First-principles data

orthorhombic Ce2Ta3O8Se2 (space group Pnnm) was studied in DFT (r2SCAN), where its formation energy from the elements equals -3.01 eV per atom. Within DFT (r2SCAN), rhombohedral HgGa4As4Se (space group R3m) is found to have a formation energy from the elements of -0.41 eV per atom. Within DFT-PBEsol, orthorhombic TiV2Ga (space group Cmcm) is found to have a formation energy from the elements of -0.24 eV per atom. LaAgF4 (space group P4/mmm) was studied in DFT (r2SCAN), where its formation energy from the elements equals -3.33 eV per atom. monoclinic Sr3CaTi4O12 (space group C2) was studied in r2SCAN+rVV10, where its formation energy from the elements equals -3.52 eV per atom. Zn4TeSe3 (space group Pmm2) was studied in HSE06+D3, where its formation energy from the elements equals -0.74 eV per atom. orthorhombic La3Al4 (space group Immm) was studied in DFT (r2SCAN), where its formation energy from the elements equals -0.45 eV per atom. triclinic Ca5DyFeTi5Si6O30 (space group P1) was studied in r2SCAN+U, where its formation energy from the elements equals -3.31 eV per atom.